Calculated properties

We ran DFT-r2SCAN on WRu2Ir in Ama2 and found that its calculated band gap is 0.00 eV.
When CaAu2Si in R-3m (with the lattice vectors of CaCu2Si) is calculated with optB88-vdW, the density of states within about 0.2 eV of the Fermi energy is 0.379 states/eV per atom and the mean Fermi velocity ⟨vF⟩ is 8.372 10⁵ m/s.
When MoW3N4 in Amm2 is calculated with DFT-r2SCAN, the enthalpy of formation is -0.24 eV/atom.
When HfNiCuAl in F-43m is calculated with DFT-r2SCAN, the calculated band gap is 0.00 eV.